Computed values

| Compound | Case | Functional | Length of the shortest adsorbate-to-surface Cl-Pd bond [angstrom] |
|---|---|---|---|
| Cl(ads) on bare Pd(111), atomic adsorption | θ = 0.95 nm⁻² | vdW-DF2 | 2.54 |